DFT results

glassy AlMgSiOx (Al:Mg:Si = 62:33:5)
functional: r2SCAN+rVV10
remark: a learned potential made the glass
density: 2.975 g/cm³
Young's modulus: 120 GPa
mean coordination of the cations: 4.43
mean bond length: 1.867 Å
formation energy: -3.12 eV/atom

amorphous Al89Hf11 oxide
functional: r2SCAN+rVV10
remark: a learned potential made the glass
density: 4.035 g/cm³
Young's modulus: 160 GPa
mean coordination of the cations: 4.73
mean bond length: 1.850 Å
formation energy: -3.29 eV/atom

glassy ZnHfInOx (Zn:Hf:In = 73:19:8)
functional: r2SCAN+rVV10
remark: a learned potential made the glass
density: 6.608 g/cm³
Young's modulus: 92.3 GPa
mean coordination of the cations: 4.60
mean bond length: 2.026 Å
formation energy: -2.08 eV/atom

melt-quenched amorphous Fe–Ta–Si (63 at.% Fe, 18 at.% Ta and 19 at.% Si)
functional: r²SCAN
remark: a learned potential made the glass
density: 9.402 g/cm³
mean coordination: 12.5
mean bond length: 2.640 Å
formation energy: -0.0619 eV/atom

glassy SiSrAlOx (Si:Sr:Al = 61:20:19)
functional: r2SCAN+rVV10
remark: a learned potential made the glass
density: 2.847 g/cm³
Young's modulus: 64.4 GPa
mean coordination of the cations: 4.55
mean bond length: 1.941 Å
formation energy: -3.12 eV/atom

glassy Ge–Si–S (22 at.% Ge, 44 at.% Si and 34 at.% S)
functional: r2SCAN+rVV10
remark: a learned potential made the glass
density: 2.896 g/cm³
Young's modulus: 63.5 GPa
mean coordination: 3.32
mean bond length: 2.318 Å
formation energy: -0.152 eV/atom

glassy silicon aluminum oxide (Al/(Si+Al) = 0.1)
functional: r2SCAN+rVV10
remark: a learned potential made the glass
density: 2.280 g/cm³
Young's modulus: 69.5 GPa
mean coordination of the cations: 4.00
mean bond length: 1.633 Å
formation energy: -2.98 eV/atom

glassy Hf-Al-Zr-O-N (cation ratio Hf:Al:Zr = 80:11:9, N/(N+O) = 0.19)
functional: r2SCAN+rVV10
remark: a learned potential made the glass
density: 8.761 g/cm³
Young's modulus: 159 GPa
mean coordination of the cations: 6.07
mean bond length: 2.096 Å
formation energy: -3.25 eV/atom

glassy Ge–Te–Se (21 at.% Ge, 36 at.% Te and 43 at.% Se)
functional: r2SCAN+rVV10
remark: a learned potential made the glass
density: 4.775 g/cm³
Young's modulus: 16.0 GPa
mean coordination: 2.45
mean bond length: 2.509 Å
formation energy: -0.0699 eV/atom

glassy Sn-In-O (cation ratio Sn:In = 62:38)
functional: r2SCAN+rVV10
remark: a learned potential made the glass
density: 6.744 g/cm³
Young's modulus: 119 GPa
mean coordination of the cations: 5.86
mean bond length: 2.104 Å
formation energy: -1.77 eV/atom

glassy ZrLaSiTiOx (Zr:La:Si:Ti = 36:26:26:12)
functional: r2SCAN+rVV10
remark: a learned potential made the glass
density: 4.814 g/cm³
Young's modulus: 98.6 GPa
mean coordination of the cations: 5.88
mean bond length: 2.142 Å
formation energy: -3.49 eV/atom

glassy aluminum zirconium tantalum oxide (Zr/(Al+Zr+Ta) = 0.13, Ta/(Al+Zr+Ta) = 0.05)
functional: r2SCAN+rVV10
remark: a learned potential made the glass
density: 3.982 g/cm³
Young's modulus: 161 GPa
mean coordination of the cations: 4.97
mean bond length: 1.880 Å
formation energy: -3.27 eV/atom

glassy GeZnSnSiOx (Ge:Zn:Sn:Si = 30:29:24:17)
functional: r2SCAN+rVV10
remark: a learned potential made the glass
density: 4.828 g/cm³
Young's modulus: 86.3 GPa
mean coordination of the cations: 4.65
mean bond length: 1.905 Å
formation energy: -1.91 eV/atom

glassy indium magnesium oxide (Mg/(In+Mg) = 0.22)
functional: r2SCAN+rVV10
remark: a learned potential made the glass
density: 6.234 g/cm³
Young's modulus: 108 GPa
mean coordination of the cations: 5.35
mean bond length: 2.128 Å
formation energy: -1.97 eV/atom

glassy Hf-Mg-O-N (cation ratio Hf:Mg = 80:20, N/(N+O) = 0.41)
functional: r2SCAN+rVV10
remark: a learned potential made the glass
density: 8.981 g/cm³
Young's modulus: 156 GPa
mean coordination of the cations: 5.65
mean bond length: 2.120 Å
formation energy: -2.75 eV/atom

amorphous Si35Ge17In12Te36
functional: r2SCAN+rVV10
remark: a learned potential made the glass
density: 4.746 g/cm³
Young's modulus: 40.3 GPa
mean coordination: 3.32
mean bond length: 2.589 Å
formation energy: 0.0199 eV/atom

melt-quenched amorphous Co–Y–B (71 at.% Co, 12 at.% Y and 17 at.% B)
functional: r²SCAN
remark: a learned potential made the glass
density: 7.453 g/cm³
mean coordination: 11.8
mean bond length: 2.539 Å
formation energy: -0.0132 eV/atom

glassy In–Sb–Se (15 at.% In, 10 at.% Sb and 75 at.% Se)
functional: r2SCAN+rVV10
remark: a learned potential made the glass
density: 4.988 g/cm³
Young's modulus: 20.6 GPa
mean bond length: 2.604 Å
formation energy: -0.210 eV/atom

amorphous Fe61Si20Zr10Ta9
functional: r²SCAN
remark: a learned potential made the glass
density: 8.012 g/cm³
mean coordination: 12.3
mean bond length: 2.676 Å
formation energy: -0.122 eV/atom

melt-quenched amorphous Fe–Ta–B (65 at.% Fe, 16 at.% Ta and 19 at.% B)
functional: r²SCAN
remark: a learned potential made the glass
density: 9.651 g/cm³
mean coordination: 12.1
mean bond length: 2.551 Å
formation energy: 0.0124 eV/atom

amorphous As49Ge19S32
functional: r2SCAN+rVV10
remark: a learned potential made the glass
density: 3.943 g/cm³
Young's modulus: 25.9 GPa
mean coordination: 2.87
mean bond length: 2.385 Å
formation energy: -0.0454 eV/atom

amorphous Co49Fe33Nb18
functional: r²SCAN
remark: a learned potential made the glass
density: 8.486 g/cm³
mean coordination: 12.7
mean bond length: 2.623 Å
formation energy: 0.0776 eV/atom

glassy SiYAlOx (Si:Y:Al = 50:32:18)
functional: r2SCAN+rVV10
remark: a learned potential made the glass
density: 3.470 g/cm³
Young's modulus: 95.2 GPa
mean coordination of the cations: 4.94
mean bond length: 1.957 Å
formation energy: -3.30 eV/atom

glassy Ge–Sb–Se–S (45 at.% Ge, 8 at.% Sb, 28 at.% Se and 19 at.% S)
functional: r2SCAN+rVV10
remark: a learned potential made the glass
density: 4.555 g/cm³
Young's modulus: 33.2 GPa
mean coordination: 2.99
mean bond length: 2.474 Å
formation energy: -0.110 eV/atom